First-principles data

When an O atom (bonded to 3 Ga and 1 Zn at 1.87 to 2.18 Å) in non-crystalline Ga-Zn oxide of metal composition Ga:Zn = 5:1 (defect-free, melt-quenched sample 1) is calculated with r²SCAN with semicore states (remark: such values missed their lab check; a learned potential made the glass), the ¹⁷O quadrupolar coupling constant C_Q is 2.59 MHz.